{"formula": "gaseous Cu(nacnac)(NCMe)⁺", "case": "doublet, rearranged, cation of: (acetonitrile)(N,N'-dimethyl-2,4-pentanediiminato)copper", "xc": "ωB97X-D3(BJ)", "closest Cu-N distance [angstrom]": 1.906}
{"formula": "gaseous Cu(Me-amd)2⁺", "case": "triplet, cation of: bis(N,N'-dimethylacetamidinato)copper", "xc": "ωB97X-D3(BJ)", "remark": "a ground state's spin is unsure", "shortest centre–ligand Cu–N bond distance [angstrom]": 1.956, "maximum Cu–N distance (central atom to ligand) [angstrom]": 2.072, "smallest angle subtended at copper by two bonded nitrogen atoms [°]": 63, "largest angle subtended at Cu by two N atoms [°]": 177}